Computed values

Compound & Space group & System & Functional & Remark & on-state current of the p-type transistor [μA/μm] \\
\hline
In6S7 & P21/m & - & DEVSIM, from AMSET on HSE06's bands & with a gap too narrow to bar tunnelling & 610 \\
InS & Pnnm & carriers: holes, level: amset-hse06, length: 16, thickness: 5, oxide: 1, gates: 2, supply: 0.7, off: -8 & DEVSIM, from AMSET on HSE06's bands & - & 782 \\